DFT results

Formula; Symmetry; Method; Remark; Energy of mixing from Ti3NbPd2 and Ti3NbPt2 in the P4/mmm structure [meV/atom]
Ti₆Nb₂PdPt₃; I4mm, No. 107; PET-OMAD-S (machine-learned potential); doubtful: the cell and its end members may not have kept one structure; -4.691